Simulation summary

crystal; symmetry; functional; result
NiAgAu; P4/nmm, tetragonal; r2SCAN; "magnitude of the Ni spin magnetic moment with spin-orbit coupling 0.75 μ_B; total spin magnetic moment with spin-orbit coupling 0.71 μB per formula unit"
Zr3MnIr2; P4/mmm, tetragonal; r2SCAN; magnitude of the Mn spin magnetic moment with spin-orbit coupling 3.56 μ_B
ZnRhPuO6; P-31c, trigonal; r2SCAN; magnitude of the Pu spin magnetic moment with spin-orbit coupling 1.18 μ_B
EuAlTeO6; P312, trigonal; r2SCAN; "magnitude of the Eu spin magnetic moment with spin-orbit coupling 5.94 μ_B; total spin magnetic moment with spin-orbit coupling 5.98 μB per formula unit"
EuBi3O4Cl4; Pmm2, orthorhombic; r²SCAN+rVV10; "magnitude of the Eu spin magnetic moment with spin-orbit coupling 5.99 μ_B; total spin magnetic moment with spin-orbit coupling 5.98 μB per formula unit"
FeRuPt6; C2/m, monoclinic; r2SCAN; "magnitude of the Fe spin magnetic moment with spin-orbit coupling 3.50 μ_B; magnitude of the Ru spin magnetic moment with spin-orbit coupling 1.22 μ_B"
Ba4CoI2O12; R-3m, rhombohedral; r2SCAN; magnitude of the Co spin magnetic moment with spin-orbit coupling 2.56 μ_B
CrSbTe3; Pnma; r²SCAN+rVV10; magnitude of the Cr spin magnetic moment with spin-orbit coupling 3.17 μ_B
KAgOsBr6; P312; r²SCAN+rVV10; magnitude of the Os spin magnetic moment with spin-orbit coupling 1.07 μ_B
ThPuBr5; P21/m; r²SCAN+rVV10; "magnitude of the Th spin magnetic moment with spin-orbit coupling 0.15 μ_B; magnitude of the Pu spin magnetic moment with spin-orbit coupling 5.06 μ_B"
K4BaNp3O12; Im-3m, cubic; r²SCAN+U; magnitude of the Np spin magnetic moment with spin-orbit coupling 0.88 μ_B
Tl2Ni2TeO6; C2/m; r²SCAN+U; magnitude of the Ni spin magnetic moment with spin-orbit coupling 1.69 μ_B